formula  space group  method  theoretical excess of the least direct gap over the band gap by DD-RSH-CAM [eV]
Li4Cd2P2Se  P-3m1  DD-RSH-CAM with spin-orbit coupling  0.00
ordered Hg0.5Cd0.5BeTe2  I-4  DD-RSH-CAM with spin-orbit coupling  0.00
GaIrO3  R-3  DD-RSH-CAM with spin-orbit coupling  0.14
BaMg2N2  P-3m1  DD-RSH-CAM with spin-orbit coupling  0.35